formula, space group, system, theory, remark, result
CuZr, Cm, "+1.5% biaxial strain in the (001) plane, other dimensions held", PBE, -, mean distance to the closest neighbouring atom 2.684 Å; minimum distance from Zr to its nearest neighbors 2.729 Å; distance from zirconium to the furthest atom in its first coordination sphere 3.357 Å
ordered W₀.₅Mo₀.₅Te₂, -, nanosheet, PBEsol, -, E_vac − E_CBM 3.7 eV
MnCdAsCl, R3m, +2% (101̄0) biaxial strain, PBE, not the ground state, perpendicular strain ε_⊥ along the (101̄0) normal -2.365 %
Hf₈O₁₃, R3̄, +1.6% (101̄0) biaxial strain, PBE, -, average in-plane stress (σ_xx + σ_yy)/2 (tensile > 0) 3.534 GPa
Ni₃CoGe₂Si₂, P4mm, -, PBEsol, -, mean atomic volume 12 Å³/atom
AlGa₂As₃, Imm2, +1% (001) biaxial strain, GLLB-SC, -, calculated VBM–CBM gap 1.5 eV
CuO₂, Cmcm, -, PBE+D3(BJ), -, DOS within ~0.2 eV of E_F 0.969 states/eV per atom
IrLi, P6̄m2, shear strain of +2.25% between the [0001] and [112̄0] directions, PBEsol, -, calculated VBM–CBM gap 0.0 eV